When ordered Mg₀.₅Zn₀.₅Se [P3m1] (+4.5% uniaxial strain along [0001], other dimensions held) is calculated with vdW-DF-C09, the electron band mass is 0.13 m_0.
When Cd3 Mg3 S2 Se4 [P3m1] is calculated with N12, the electron band mass is 0.17 m_0.
When C₂₂H₁₂S₄ [P1̄] (at 2 GPa) is calculated with r2SCAN+rVV10, the electron band mass is 2.65 m_0.
When Cl6 Fr2 Ga1 K1 [Fm3̄m] is calculated with SCAN, the electron band mass is 0.56 m_0.
When C₂₆H₈Br₂F₁₄N₂O₄ [P1̄] (at 2 GPa) is calculated with mBEEF, the electron band mass is 2.32 m_0.
When Ag1 Au1 S4 Si1 Zn1 [I4̄] is calculated with DFT-r2SCAN, the electron band mass is 0.20 m_0.
We ran DFT-HSE06 on thortveitite-type Mg₂As₂O₇ [C2/m] (-1% uniaxial strain along [010]) and found that its electron band mass is 0.41 m_0.
We ran rVV10 on C2 Cl4 N3 P1 [Cmcm] (remark: doubtful) and found that its electron band mass is 3.62 m_0.
We ran DFT-r2SCAN on Lu2 S3 [R3̄m] and found that its electron band mass is 0.58 m_0.
When ordered Sr₁.₅Ca₂.₅NiS₆ [R32] (-2.4% biaxial strain in the (11-20) plane) is calculated with DFT-r2SCAN, the electron band mass is 0.55 m_0.
When La2 O3 [Pnma] (-1% biaxial strain in the (100) plane) is calculated with DFT-PBEsol, the electron band mass is 0.78 m_0.
We ran v2-sregTM on SiS2 [C2221] and found that its electron band mass is 0.87 m_0.
We ran DFT-PBEsol on Al1 Ga1 S1 Se2 [Cm] (Cm order with 57% unlike pairs) and found that its electron band mass is 0.18 m_0.
We ran rev-vdW-DF2 on Ga2 S4 Zn1 [P3̄m1] (at 4 GPa) and found that its electron band mass is 0.20 m_0.
We ran M06-SX on ordered Mg₀.₂₅Hg₀.₇₅Se₀.₂₅Te₀.₇₅ [P3m1] and found that its electron band mass is 0.04 m_0.
When ordered SbGaS₂.₅Se₀.₅ [C2] is calculated with DFT-r2SCAN (remark: doubtful), the electron band mass is 0.61 m_0.